GGA-PBEsol run on tetragonal ordered Al0.75In0.25N in I4/mmm, no. 139, in the unit cell of Sc3InN4 finished: hole eff. mass (directional harmonic avg.) = 0.481 mₑ
r²SCAN run on InB3N4 in P-43m finished: hole eff. mass (directional harmonic avg.) = 0.902 mₑ
r²SCAN run on Mg2ScNbO6 in P4/mmm (remark: doubtful) finished: hole eff. mass (directional harmonic avg.) = 1.745 mₑ
rVV10 run on tetragonal Cu1 Li2 Na1 Se4 Zr1 in P-42m, no. 111 (remark: doubtful) finished: hole eff. mass (directional harmonic avg.) = 1.694 mₑ
r²SCAN run on cubic ordered MgHf0.5Zr0.5O3 in Fm-3m, no. 225 (remark: doubtful) finished: hole eff. mass (directional harmonic avg.) = 1.589 mₑ
GGA-PBEsol run on cubic Ba1 Bi1 Na1 O6 Ti1 in F-43m, no. 216 (remark: doubtful) finished: hole eff. mass (directional harmonic avg.) = 1.297 mₑ
PBEsol+D3(BJ) run on orthorhombic Al3 As2 Ga3 P4 in Pmm2, no. 25 finished: hole eff. mass (directional harmonic avg.) = 0.224 mₑ
GGA-PBE run on cubic lithium lead rhenium oxide (LiPb2ReO6) in Fm-3m, no. 225 finished: hole eff. mass (directional harmonic avg.) = 0.503 mₑ, Hill shear modulus = 36.39 GPa, E_VRH = 96.68 GPa, elastic stiffness constant C11 = 123.1 GPa, elastic stiffness constant C12 = 79.39 GPa
GGA-PBE run on TiZrO4 in Pmmn (remark: doubtful) finished: hole eff. mass (directional harmonic avg.) = 1.187 mₑ
r²SCAN run on monoclinic Al6 As1 Sb5 in Pm, no. 6, +3% [100] uniaxial strain, lateral dimensions fixed finished: hole eff. mass (directional harmonic avg.) = 0.196 mₑ
GGA-PBE run on orthorhombic magnesium zinc telluride (MgZn2Te3) in Imm2, no. 44, +3% biaxial strain parallel to (001), zero out-of-plane strain finished: hole eff. mass (directional harmonic avg.) = 0.236 mₑ
GGA-PBEsol run on cubic magnesium lanthanum niobium oxide (Mg2LaNbO6) in Fm-3m, no. 225 (remark: doubtful: the gap is so narrow that the bands may be inverted) finished: hole eff. mass (directional harmonic avg.) = 0.752 mₑ
WC run on rhombohedral gallium scandium oxide (GaScO3) in R3m, no. 160 finished: hole eff. mass (directional harmonic avg.) = 0.652 mₑ
GGA-PBEsol run on orthorhombic tridymite (SiO2) in C2221, +3% uniaxial strain along [010] (remark: doubtful) finished: hole eff. mass (directional harmonic avg.) = 3.025 mₑ
rev-vdW-DF2 run on rhombohedral As1 I3 in R-3, no. 148, +1.6% [1-100] uniaxial strain, lateral dimensions fixed (remark: doubtful) finished: hole eff. mass (directional harmonic avg.) = 0.872 mₑ
r²SCAN run on Ge1 O2 Sr1, 2D slab finished: hole eff. mass (directional harmonic avg.) = 1.628 mₑ
GGA-PBEsol run on trigonal cesium gold selenide (CsAu3Se2) in P-3m1, no. 164 finished: hole eff. mass (directional harmonic avg.) = 0.408 mₑ, Hill shear modulus = 6.32 GPa, E_VRH = 16.38 GPa, elastic stiffness constant C11 = 27.96 GPa, elastic stiffness constant C12 = 11.19 GPa
PBE+D4 run on Cs2HgF4 in I4/mmm, at 2 GPa finished: hole eff. mass (directional harmonic avg.) = 0.815 mₑ
GGA-PBE run on monoclinic Al2 As3 Ga4 P3 in Cm, no. 8, +3% [010] uniaxial strain finished: hole eff. mass (directional harmonic avg.) = 0.189 mₑ, strain energy E_s = 6.759 meV atom⁻¹, σ (uniaxial, tension positive) = 3.262 GPa
LDA run on monoclinic S1 Se1 W1 in Cm, no. 8, +1.6% equibiaxial strain in (100) finished: hole eff. mass (directional harmonic avg.) = 0.666 mₑ
GGA-PBEsol run on orthorhombic ordered Mg0.5Zn0.5O in Ima2, no. 46, +1.5% [010] uniaxial strain finished: hole eff. mass (directional harmonic avg.) = 0.775 mₑ, strain energy E_s = 0.874 meV atom⁻¹, σ (uniaxial, tension positive) = 1.643 GPa
LDA run on Li2TaNbO6 in R-3 finished: hole eff. mass (directional harmonic avg.) = 1.711 mₑ
r²SCAN run on monoclinic ordered Sn0.375Si0.625 in Pm, no. 6 (remark: doubtful: the gap is so narrow that the bands may be inverted) finished: hole eff. mass (directional harmonic avg.) = 0.125 mₑ
AM05 run on monoclinic Br1 I2 Pb1 Tl1 in P2_1/m, no. 11 finished: hole eff. mass (directional harmonic avg.) = 0.374 mₑ